{"formula": "(101) face of alpha-cristobalite SiO2 carrying 4.9 hydroxyls per square nanometre as single silanols", "case": "Cl atom (in Cl3HMoO2; bonded to Mo) of the adsorbed product of the step O-MoCl4* + H2O2 → O-MoCl3(OOH)* + HCl (earlier: MoCl5 binds at O-H and loses Cl as HCl), coverage 0.61 × 10¹⁴ cm⁻²", "xc": "r2SCAN ΔSCF on r2SCAN+rVV10 geometries", "remark": "its lab check passed, but had no case like this; the product may have lower forms", "binding energy Eb of the chlorine 2p3/2 level with respect to the vacuum level of the surface without adsorbates (calibrated to one measured line) [eV]": 204.91}